Simulation summary

Crystal  Space group  Case  Theory  Remark  Result
YIrRh2C  P4/mmm  -  r2SCAN  -  heat of formation -0.51 eV/atom
TiIn4N5  I-4m2  -  HSE06  -  heat of formation -0.18 eV/atom
MgCd2HgS4  I-42m  -  HSE06  -  calculated Eg (direct) 2.176 eV
CaWO4 (calcium tungstate)  P2/c  -  PBEsol  -  ⟨dNN⟩ (Ca site, 6-fold coordination) 2.343 Å
B2NP  Pmn2_1  -  rSCAN  -  mh* (harmonic average over directions) 0.351 m_e
K3P (potassium phosphide)  P6/mmm  -  HSE06  doubtful  calculated Eg (direct) 0.278 eV
Y2SnN  R-3m  -  WC  -  density of electronic states g(E) within roughly 0.2 eV on either side of the Fermi level 0.282 states/eV per atom; mean Fermi velocity ⟨vF⟩ 5.946 10⁵ m/s
AgAl4  R-3m  -  r2SCAN  without LO-TO splitting  highest-frequency Γ mode without LO–TO splitting 342 cm⁻¹
Nb2WTiSi4  Pmm2  -  r2SCAN  -  density of electronic states g(E) within roughly 0.2 eV on either side of the Fermi level 0.443 states/eV per atom
Y2Co2Cu  Immm  with the lattice vectors of Y2Ir2Cu  PET-OMat-S (machine-learned potential)  -  lowest optical phonon frequency at Γ (imaginary shown as negative) 92.05 cm⁻¹
YPt3P  P4mm  -  PBEsol  -  product of resistivity and electron mean free path in the ab plane 16.55 10⁻¹⁶ Ω m²; ρλ along the c-axis 16.10 10⁻¹⁶ Ω m²; Poisson's ratio νH in the Hill approximation 0.326; longitudinal sound speed in the polycrystalline material 4.593 km s⁻¹; speed of sound (shear waves, polycrystal) 2.335 km s⁻¹; Debye characteristic temperature from elastic data 302.9 K
Ti3Co2Cu  P-3m1  -  EAM (force field)  -  Hill shear modulus 31.16 GPa; Hill-averaged Young's modulus 86.27 GPa; elastic stiffness constant C11 212.1 GPa; elastic stiffness constant C12 94.37 GPa; elastic stiffness constant C13 66.53 GPa; elastic stiffness constant C33 239.9 GPa